Cs1 O10 V4 in C2/m was studied in r²SCAN, where its density equals 3.83 g/cm3, its E_hull (compound itself excluded from the hull) equals 10 meV/atom, its cohesive energy of the solid equals 5.74 eV per atom and its density of states at the Fermi energy equals 0.15 per eV per atom.

La6AsS5 in C2/m was studied in r²SCAN, where its density equals 5.64 g/cm3, its E_hull (compound itself excluded from the hull) equals 1 meV/atom, its cohesive energy of the solid equals 5.78 eV per atom and its density of states at the Fermi energy equals 0.49 per eV per atom.

The (103) facet of N2 Tc1 Tm1 in Pnma was studied in RPBE, where its RPBE ΔE_ads(*O) equals -1.27 eV.

Within r²SCAN, K4WO5 in I4 is found to have a net magnetization of 0.0 Bohr magnetons per atom.